Li3MoO3H3 (R3, rhombohedral) | TASK (remark: doubtful) | hole effective mass (harmonic mean over directions): 3.186 mₑ
Cu4UO5 (I4/m) | PBEsol (remark: without LO-TO splitting) | maximum zone-center phonon frequency (no LO-TO splitting): 636 cm⁻¹
B1 indium(III) phosphide | HSEsol | compression modulus: 94 GPa; vs lab value: bulk modulus 130 GPa (NaCl, high-pressure phase, extrapolated to zero pressure, ADXD)
BaCoSeSO8 (Cm, monoclinic), spin spiral with a rotation angle of 120° | PBEsol | mean distance to the closest neighbouring atom: 1.703 Å